Calculations on the point defect Cu_Si in 4H-SiC (4H phase, Si h-site, charge q = 0, 3 unpaired spins, defect density 1e20 cm⁻³) with HSE06 (partly with r²SCAN force constants) + T-matrix and Boltzmann transport (remark: the same calculation in r2SCAN missed its lab check; leaves out scattering by the defect's spin or reorientation; from a small supercell, whose images affect the defect strongly) yield an average inverse phonon lifetime due to defects at 2 THz of 0.31 ns⁻¹, an average inverse phonon lifetime due to defects at 3 THz of 2.4 ns⁻¹, an average inverse phonon lifetime due to defects at 4 THz of 21 ns⁻¹, an average inverse phonon lifetime due to defects at 6 THz of 170 ns⁻¹, an average inverse phonon lifetime due to defects at 8 THz of 72 ns⁻¹ and an average inverse phonon lifetime due to defects at 12 THz of 110 ns⁻¹.
Calculations on the point defect Be_Ga in β-Ga₂O₃ (C2/m) (Ga tetrahedral site, q = -1, defect density 1e20 cm⁻³, without phonon–carrier scattering) with r²SCAN + T-matrix and Boltzmann transport (remark: this method missed its lab check on dopants that give free carriers; the defect's scattering is probably a little low; the change in the bonds probably reaches beyond the atoms calculated; the longest shear waves are probably too slow) yield an average inverse phonon lifetime due to defects at 1 THz of 0.10 ns⁻¹.